crystal & symmetry & case & theory & result & measured \\
\hline
As1 Li6 Sb1 & P-6m2 & - & DFT-r2SCAN & B$_0$ 32 GPa & - \\
Al4 B2 In1 N7 & R3m & - & DFT-PBEsol & electron effective mass m* 0.54 m0 & - \\
As2 Cs1 O8 Ta1 & C2/m & +1% biaxial strain in the (010) plane, other dimensions held & DFT-PBEsol & electron effective mass m* 0.97 m0 & - \\
CrCo2 & Cmcm & +2% biaxial strain in the (001) plane & MEAM (force field) & strain energy 7.818 meV per atom; mean in-plane stress (negative in compression) 6.015 GPa & - \\
Ti$_3$VC$_3$ (titanium vanadium carbide) & Cmcm & - & DFT-PBEsol & B$_0$ 221 GPa & - \\
PbSe (lead selenide) & P6$_3$mc & - & LC-ωPBE & computed direct band gap 3.935 eV & PbSe (rocksalt, Fm-3m): smallest direct gap = 0.29 eV (300 K) \\
Nb$_2$GaC (niobium gallium carbide) & R3m & - & r2SCAN+SOC & E$_f$ -0.63 eV per atom & - \\
CsAgC$_2$ (cesium silver carbide) & P4$_2$/mmc & - & PET-OMAD-S (machine-learned potential) & elastic stiffness c44 1.43 GPa; Poisson's ratio ν$_H$ in the Hill approximation 0.328 & - \\